Simulation summary

Decohesion at a (111) layer of arsenic atoms substituting for silicon in elemental silicon (Si) (Fd-3m, no. 227) (arsenic sheet concentration 7.8/nm², equivalent to 1 in each primitive planar cell, neutral supercell, split at an interlayer distance of 2.36 Å) was studied in DFT-r2SCAN (remark: not checked against measurements; the guests' form in the crystal is probably only metastable), where its change in relaxed work of separation per As atom (bulk-to-surface segregation energy, negative if embrittling) equals -2.09 eV, its relative change in relaxed W_sep vs. the pure crystal equals -83.1 % and its relaxed W_sep (total for the two surfaces) equals 0.529 J m⁻².